First-principles data

Br3CsPd [C2/m], (010) face, 5.4 Å film / PBEsol / γ_surf: 0.05 J/m²